Calculated properties

- CdCl2-type NiCl2: BLYP (remark: it relaxed far from the starting structure) ε_inf 2.92